DFT results

| Formula | Symmetry | System | Functional | Remark | Result |
|---|---|---|---|---|---|
| cubic O₃Sc₂ | - | F-on-O substitution | HSE | shallow levels aren't counted | upper limit of the stable charge-state range 1 e; lowest stable charge state -1 e |
| CdZnS2 | Pna21 | In on Cd's site, in the growth that favours it most | r²SCAN with HSE06 band edges | further charges may be stable | formation energy for EF in the middle of the band gap -0.29 eV |
| BaNb₂O₆(100) surface | Pbam | top layer O, then O and O, from the bulk band edges | HSE | - | EA 3.13 eV |
| BiClHgO₂ | P2₁/m | - | r²SCAN+rVV10 | - | formation energy from the elements -1.05 eV atom⁻¹ |